Formula	Case	Theory	Remark	E(parent bulk) − E(monoclinic P21/c bulk) [meV per cation]
unsupported 7-cation-layer (101) slab cleaved from ferroelectric o-ZrO2 (Pca21)	polar axis c, bare	r2SCAN on r2SCAN+rVV10 geometries	not checked against measurements	50.0
slab model of the tetragonal Hf0.5Zr0.5O2 (001) surface (P42/nmc, free-standing, 2 cation layers)	indexed on a 3.6 × 3.6 × 5.2 Å cell, Hf and Zr in alternate planes, with 2 × (O replaced by 2 F) on each face per 26 Å² cell	PBEsol on r2SCAN+rVV10 geometries	not checked against measurements	106.7
free-standing (011)-oriented film of polar orthorhombic HfO2 (Pmn21, 5 cation layers thick)	indexed on a 3.4 × 5.1 × 3.8 Å cell, with 1 × (OH⁻ added on the positive face and H⁺ added on the negative face) per 43 Å² cell, faces named by its polarization as cut	r2SCAN+rVV10	not checked against measurements	109.9